Calculated properties

- Sc₄Sb₄SeS₃ in I4mm: PET-OMAD-S (machine-learned potential) (remark: doubtful: the cell and its end members may not have kept one structure) ScSbS–ScSbSe mixing energy (P4/nmm endmembers as reference) 5.795 meV per atom